First-principles data

## RhPd4Zn5(101) surface (space group #123), 8.9 Å slab
DFT-HSE06 results
remark: doubtful: it includes the strain energy of another functional's geometry
surface energy: 1.7 J/m²

## VSn2Se6 (space group R-3), sheet, 2 layers
optB88-vdW results
work function: 6.0 eV

## Nb4Ag3AuIn4 (space group #44)
DFT-HSE06 results
volume: 19 Å³ per atom

## Bi2Si3O9 (space group #176), Mg on the Bi site, 1/4 substitution
MACE-MPA-0+D3(BJ) (machine-learned potential) results
substitution energy: -0.7 eV

## Ti2RhS4 (space group C2/m), (110) surface, 9.7 Å film
DFT-r2SCAN results
density of states within about 0.2 eV of the Fermi level: 0.442 states/eV per atom

## La2Ir5Ni5 (space group #47)
DFT-PBEsol results
density of states within about 0.4 eV of the Fermi level: 0.958 states/eV per atom
shear modulus (Hill average): 88.67 GPa
Young's modulus (Hill average): 232.9 GPa
Poisson's ratio (Hill average): 0.313

## Cd2Hg3Zn2Te7 (space group #8)
revPBE0 results
calculated widest gap near the Fermi level: 1.202 eV
calculated gap between filled and empty levels: 1.202 eV

## CaMnOS (space group Cmc21), (100) surface, 7.5 Å film
HISS results
remark: not the ground state; doubtful: the cells may differ in a second way, such as a distortion that only some of them made, so their differences needn't come from the stated change
electron affinity: 1.8 eV

## Na5H4F (space group #166)
DFT-HSE06 results
calculated widest gap near the Fermi level: 4.786 eV
calculated gap between filled and empty levels: 4.786 eV

## Cu8Al (space group #139)
TM results
calculated band gap: 0.0 eV

## MnFe2Pt2Ni5 (space group #123)
DFT-PBEsol results
lattice constant a: 2.607 Å
lattice constant c: 17.44 Å

## Sn3Ge3Se2Te4 (space group #1), neutral native Se interstitial, 24-atom host supercell, chemical potentials taken from the elemental phases
DFT-r2SCAN results
remark: doubtful: it includes the strain energy of another functional's geometry
formation energy: 1.9 eV

## ScNi2Cu4 (space group #139)
PBEsol+DMFT results
calculated band gap: 0.0 eV

## LaCo2SiP (space group #107), neutral vacancy on the Si sublattice, 25-atom host supercell, chemical potentials taken from the elemental phases
DFT-HSE06 results
remark: doubtful: it includes the strain energy of another functional's geometry
formation energy: 2.5 eV

## Ca3Al3Si2NbO14 (space group P321), Pb substituting for Al, 1 in 6
WC results
remark: doubtful: it includes the strain energy of another functional's geometry
substitution energy: 6.8 eV

## Ge2Si (space group #20), neutral native Ge interstitial, 24 atoms/cell
mBEEF results
calculated gap between filled and empty levels: 0.000 eV

## MgTi(101) surface (space group #129), 10.9 Å slab
EAM (force field) results
surface energy: 0.9 J/m²

## LaCrF6 (space group Fm-3m)
DFT-PBEsol results
bulk modulus: 84 GPa

## TiIrAl2, (100) slab, ~8 Å thick, outermost Al replaced by Si
DFT-HSE06 results
calculated band gap: 0.0 eV

## Ga2PbBr6 (space group #146), neutral vacancy on the Br sublattice (site 2 of 2), 36 atoms/cell
DD-PBE0 results
calculated gap between filled and empty levels: 2.123 eV
net spin moment of the cell: 1 μB
largest spin moment on one atom: 0.231 μB

## MgPb4S2Se3 (space group #8), In on the Pb site (site 4 of 4), 1/12 substitution
mBEEF results
remark: doubtful: it includes the strain energy of another functional's geometry
substitution energy: 0.7 eV

## Zr2Ni7(001) surface (space group #12), 11.9 Å slab
DFT-r2SCAN results
surface energy: 2.4 J/m²

## YRu2GeC (space group #63), neutral antisite Ru on the Ge sublattice, 30-atom host supercell, chemical potentials taken from the elemental phases
DFT-PBEsol results
formation energy: 1.5 eV

## CoRe2O8 (space group #164), 2D sheet, 2 ML
r2SCAN+rVV10 results
cleavage energy: 0.5 J/m²